monoclinic Mo6Fe3RhN2 (P2_1, #4) was studied in r2SCAN meta-GGA, where its N 2p orbital occupancy per atom equals 4.0 and its DOS-weighted average of E − EF over occupied N 2p states equals -6.46 eV.
Within r2SCAN meta-GGA, Ti2TaNi9 (P4/mmm) is found to have a Ti 3d orbital occupancy per atom of 2.9, a DOS-weighted average of E − EF over occupied Ti 3d states of -3.47 eV, a Ta 5d orbital occupancy per atom of 4.1, a DOS-weighted average of E − EF over occupied Ta 5d states of -4.27 eV, a Ni 3d orbital occupancy per atom of 8.8 and a DOS-weighted average of E − EF over occupied Ni 3d states of -2.96 eV.